DFT results

Within r²SCAN, Ni₃Al₂ [P4/mmm, tetragonal] is found to have a color coordinate L* of 75, an a* value of 3, a CIE 1976 b* coordinate of 5 and a CIE 1976 a,b chroma of 6.
Rh₃Pd [P4/mmm, tetragonal] was studied in r²SCAN, where its color coordinate L* equals 92, its a* value equals 0.00, its CIE 1976 b* coordinate equals 3 and its CIE 1976 a,b chroma equals 3.
Within r²SCAN, Zr4TiZn [Cmmm] is found to have a color coordinate L* of 81, an a* value of -1, a CIE 1976 b* coordinate of 2 and a CIE 1976 a,b chroma of 2.
LaAg2 [P6/mmm] was studied in r²SCAN, where its color coordinate L* equals 82, its a* value equals -3, its CIE 1976 b* coordinate equals 9 and its CIE 1976 a,b chroma equals 10.
SrPtZn₂Ga [Imm2, orthorhombic] was studied in r²SCAN, where its color coordinate L* equals 83, its a* value equals 2, its CIE 1976 b* coordinate equals 5 and its CIE 1976 a,b chroma equals 6.
Within r²SCAN+rVV10, AsTe [Fm3̄m, cubic] is found to have a color coordinate L* of 98, an a* value of 1, a CIE 1976 b* coordinate of 0.00 and a CIE 1976 a,b chroma of 1.
Ba₂SrGe₂ [Immm, orthorhombic] was studied in r²SCAN, where its color coordinate L* equals 75, its a* value equals -1, its CIE 1976 b* coordinate equals 5 and its CIE 1976 a,b chroma equals 5.
Pt₈Ga₂Si [C2/m, monoclinic] was studied in r²SCAN, where its color coordinate L* equals 80, its a* value equals 0.00, its CIE 1976 b* coordinate equals 3 and its CIE 1976 a,b chroma equals 4.
Within r²SCAN, TaNiRhPd [Pmmm, orthorhombic] is found to have a color coordinate L* of 83, an a* value of 0.00, a CIE 1976 b* coordinate of 0.00 and a CIE 1976 a,b chroma of 0.00.
HfZrZn₂Al [Amm2, orthorhombic] was studied in r²SCAN, where its color coordinate L* equals 76, its a* value equals 3, its CIE 1976 b* coordinate equals -1 and its CIE 1976 a,b chroma equals 3.
Ni₂IrSb [P4/mmm, tetragonal] was studied in r²SCAN, where its color coordinate L* equals 83, its a* value equals -3, its CIE 1976 b* coordinate equals 4 and its CIE 1976 a,b chroma equals 5.
Within r²SCAN, Rh₄AsP [R3̄m, rhombohedral] is found to have a color coordinate L* of 76, an a* value of -5, a CIE 1976 b* coordinate of 3 and a CIE 1976 a,b chroma of 6.
La₂Pd₃InGa₄ [P4̄m2, tetragonal] was studied in r²SCAN, where its color coordinate L* equals 79, its a* value equals -1, its CIE 1976 b* coordinate equals 7 and its CIE 1976 a,b chroma equals 7.
Within r²SCAN, La3Cu4Au2 [C2/m] is found to have a color coordinate L* of 79, an a* value of 17, a CIE 1976 b* coordinate of 13 and a CIE 1976 a,b chroma of 21.
Zr2Ni2Bi [P4/mbm] was studied in r²SCAN, where its color coordinate L* equals 78, its a* value equals 2, its CIE 1976 b* coordinate equals -2 and its CIE 1976 a,b chroma equals 3.
Y₂Ga₄Al₃ [Cmce, orthorhombic] was studied in r²SCAN, where its color coordinate L* equals 84, its a* value equals 1, its CIE 1976 b* coordinate equals 1 and its CIE 1976 a,b chroma equals 1.
Within r²SCAN, Ba₂CaRuO₆ [Fm3̄m, cubic] is found to have a color coordinate L* of 56, an a* value of 5, a CIE 1976 b* coordinate of -6 and a CIE 1976 a,b chroma of 8.
CuPdRh₂O₆ [Cmmm, orthorhombic] was studied in r²SCAN+U, where its color coordinate L* equals 62, its a* value equals 3, its CIE 1976 b* coordinate equals -5 and its CIE 1976 a,b chroma equals 6.
Within r²SCAN, V₄AuC₃ [P6₃/mmc, hexagonal] is found to have a color coordinate L* of 80, an a* value of 1, a CIE 1976 b* coordinate of 7 and a CIE 1976 a,b chroma of 7.
Mo₅B₂As [I4/mcm, tetragonal] was studied in r²SCAN, where its color coordinate L* equals 81, its a* value equals 1, its CIE 1976 b* coordinate equals 8 and its CIE 1976 a,b chroma equals 8.
Within r²SCAN+U, FeCr₂IrO₈ [Cmmm, orthorhombic] is found to have a color coordinate L* of 52, an a* value of 3, a CIE 1976 b* coordinate of -1 and a CIE 1976 a,b chroma of 3.
Within r²SCAN, Ti4AuZnN2 [P-6m2] is found to have a color coordinate L* of 77, an a* value of 2, a CIE 1976 b* coordinate of -2 and a CIE 1976 a,b chroma of 3.
Within r²SCAN, YPt₂In [Amm2, orthorhombic] is found to have a color coordinate L* of 78, an a* value of 6, a CIE 1976 b* coordinate of 3 and a CIE 1976 a,b chroma of 7.
NiTiTe₂ [Pmna, orthorhombic] was studied in r²SCAN+rVV10, where its color coordinate L* equals 71, its a* value equals 2, its CIE 1976 b* coordinate equals 1 and its CIE 1976 a,b chroma equals 2.